| Compound | System | Method | Remark | Electric quadrupole coupling constant C_Q of the O-17 nucleus [MHz] | η$_{Q}$ |
|---|---|---|---|---|---|
| amorphous InGaZnO$_{4}$ (a-InGaZnO$_{4}$) | O atom (bonded to 1 In, 2 Ga and 1 Zn at 1.88 to 2.29 Å), defect-free, quenched sample 7 | r²SCAN | such values missed their lab check; a learned potential made the glass | -3.03 | 0.59 |